According to MACE-MPA-0 (machine-learned potential), tetragonal KGaGeS4 in I-4 has a mean atomic volume of 27 Å³ per atom.